Formula & Symmetry & Case & Method & Remark & γ$_{surf}$ [J m⁻²] \\
\hline
Al$_{3}$CuNiCo & P4mm, No. 99 & (110) slab, t$_{film}$ = 8.1 Å & HSE06 hybrid DFT & doubtful: it includes the strain energy of another functional's geometry & 1.64 \\